{"formula": "Y2Mn3Al", "sg": "R-3m, rhombohedral", "xc": "r2SCAN meta-GGA", "states at the Fermi level [per eV per atom]": 0.77}
{"formula": "Sn2TeS", "sg": "Pmc2_1, orthorhombic", "xc": "r2SCAN+rVV10", "electron effective mass [electron masses]": 0.26}
{"formula": "CsGaCrF6", "sg": "Imma, orthorhombic", "xc": "r2SCAN+U", "field gradient Vzz (Cs) [×10²¹ V/m²]": 3.12, "field gradient's asymmetry (Cs)": 0.23, "quadrupole coupling size (Cs) [MHz]": 0.258, "highest NQR line (Cs) [MHz]": 0.055, "field gradient Vzz (Ga) [×10²¹ V/m²]": 5.31, "field gradient's asymmetry (Ga)": 0.02}
{"formula": "Mg2NiPt", "sg": "Fm-3m, cubic", "xc": "r2SCAN meta-GGA", "colour CIELAB (L*)": 84, "colour CIELAB (a*)": 2, "colour CIELAB (b*)": 6, "colour CIELAB (C*)": 6}